When a surface Ga atom (bonded to 4 O, and to O of the adsorbate; 2.4 Å below the adsorbate-free surface's top heavy atom) beside intact adsorbed HCOOH on OH-terminated amorphous InGaZnO4 (6.9 OH nm⁻²) (surface coverage 0.86 nm⁻²) is calculated with PBEsol ΔSCF on r²SCAN+rVV10 geometries (remark: its lab check passed, but had no case like this; one small patch, and a learned potential made the glass; the surface is metastable, as it has a lower form), the core-level Ga 2p3/2 binding-energy shift (relative to the substrate's own line) is 0.63 eV.
When an M-phase (P21/c) Hf0.5Zr0.5O2 (010) film with 6 layers of metal ions and vacuum on both sides (interleaved Hf and Zr planes, both faces modified with 2 NH-for-O replacement(s) each per 27 Å² cell) is calculated with r²SCAN on r²SCAN+rVV10 geometries (remark: not checked against measurements), the surface energy (mean of both faces, relative to the crystal and free NH3 and H2O at 0 K) is 2.79 J/m2, the energy relative to the bulk monoclinic (P21/c) phase and free NH3 and H2O at 0 K is 771.3 meV per cation and the energy change from the bare film (per O replaced by NH, taking up NH3 and giving off H2O, negative if favorable) is 1.100 eV.
We ran r²SCAN-D4/SMD//B3LYP-D4 on Si-Si oxidation in Si(GeH3)(SiH3)(OH)-SiH3 (SiGe model cluster) by H2O2(aq) (microsolvated by 3 additional H2O, c(etchant) = 1 mol/L, oxidation in multiple steps) (remark: this method missed its lab check) and found that its Gibbs energy barrier at 25 °C (largest rise from the reactants or any minimum reached first) is 61.6 kJ/mol and its log10 of the Eyring rate per bond in s⁻¹ (25 °C, 1 mol/L of etchant) is 2.0.
We ran r2SCAN on interstitial F in non-crystalline In-Ga oxide of metal ratio In:Ga = 1:2 (Q = -1, fluoride ion, CN = 2, F–Ga/F–In distances 1.95/2.13 Å) (remark: a learned potential made the glass) and found that its highest harmonic wavenumber of the defect's atoms, with the host held is 436 cm-1 and its Bader charge of that F is -0.79 e.
When Se adatom on free-standing monolayer GaSe is calculated with r²SCAN+rVV10 (remark: the same atoms are lower as another defect; not checked against measurements), the formation energy when neutral (from solid Se) is 1.58 eV, the formation energy when neutral (Ga-rich) is 2.84 eV and the formation energy when neutral (Se-rich) is 1.58 eV.
We ran PBEsol on TiSi2 (Fddd, orthorhombic) (structure type C54, axis convention c > a > b, shear plane (001), shear direction [100], other σij = 0) and found that its true shear stress (at 21% shear strain) is 14.8 GPa, its true shear stress (at 24.5% shear strain) is 15.4 GPa, its true shear stress (at 26.2% shear strain) is 15.1 GPa and its true shear stress (at 28% shear strain) is 14.6 GPa.
We ran HISS + transition-state theory with a kT/h prefactor on a vacant O site near the interface of (001)-oriented monoclinic HfO2 on amorphous SiO2 (6.0 Å into the amorphous SiO2 from interface 1, total charge +1, reaction: Si-H-Si → Si-Si + H on a nearby anion) (remark: one path at one site in one model; not checked against measurements) and found that its log10 of the zero-point-corrected forward rate per second (at 125 °C) is -14.5, its log10 of the zero-point-corrected forward rate per second (at 400 °C) is -3.0, its log10 of the zero-point-corrected reverse rate per second (at 125 °C) is -4.8 and its log10 of the zero-point-corrected reverse rate per second (at 400 °C) is 2.7.
When a Ge dangling bond with two Ge back bonds and one O back bond near the Ge(001)/SiO2 interface after H addition (0.6 angstroms inside the germanium from interface 1) is calculated with r2SCAN (remark: one site in one model; a lower structure may be missing; not checked against measurements), the binding energy (positive if bound) relative to a free H atom (charge 0 before and after) is 3.16 eV, the binding energy (positive if bound) relative to a free H atom (Fermi level at the VBM of Ge) is 2.97 eV, the binding energy (positive if bound) relative to a free H atom (Fermi level at mid-gap of Ge) is 2.84 eV and the binding energy (positive if bound) relative to a free H atom (Fermi level at the CBM of Ge) is 2.71 eV.